Calculated properties

Crystal & Case & Functional & Remark & Average length of the stretching bonds [Å] \\
\hline
hydroxylated α-cristobalite SiO$_{2}$(101) (single silanols, 4.9 OH/nm²) & band of the symmetric Si-N stretch of N bonded to two C and Si (mixed with the symmetric N-C stretch of CH3 bonded to N; one mode per cell) at the reacting site after the step O-SiMe3* + SiH(NMe2)3 → O-SiH(NMe2)2* + SiMe3(NMe2) (earlier: SiMe3(NMe2) binds at O-H and loses NMe2 as HNMe2), simulation cell of 1.6 nm² & rev-vdW-DF2 & the product may have lower forms & 1.748 \\